Q: What does r2SCAN give for a substitutional Cl impurity at the O site (4-fold site) in trigonal BaTiAs2O8 [#147] (1 of 24 replaced)?
A: The ΔE_sub is 2.15 eV.

Task: estimate the HSE06 result for a substitutional Si impurity at the Al site (site 3 of 3) in tetragonal In2Al5Sb7 [#119] (1 of 10 replaced) (remark: doubtful: it includes the strain energy of another functional's geometry).
Answer: ΔE_sub 1.86 eV

Q: What does r2SCAN give for a substitutional W impurity at the Hf site (15-fold site) in orthorhombic Hf3AlN [#63] (1 of 18 replaced)?
A: The ΔE_sub is 1.66 eV.

Task: estimate the rev-vdW-DF2 result for a substitutional Hf impurity at the Y site in orthorhombic MgY2Rh4P3 [#21] (1 of 6 replaced) (remark: doubtful: it includes the strain energy of another functional's geometry).
Answer: ΔE_sub 0.96 eV